According to TPSS, Pb2ScTaS6 [C2/m] has a hole mass (harmonic mean over directions) of 0.491 m_e.